Calculated properties

Within HSE06+D3(BJ)//r2SCAN+rVV10, a 2-atom rhodium cluster on the bare (110) surface of rutile TiO2 (lowest-energy structure found, unreacted with the surface) (remark: the same calculation in r2SCAN+rVV10 missed its lab check; depends on the slab's thickness) is found to have an energy gain per atom on clustering of isolated adatoms (positive if clustering is favourable) of 0.51 eV, an E_(N−1) + E1 − EN (adsorbed clusters and isolated adatom) of 1.03 eV and a cluster binding energy per atom with respect to atoms in vacuum (> 0 if bound) of 2.86 eV.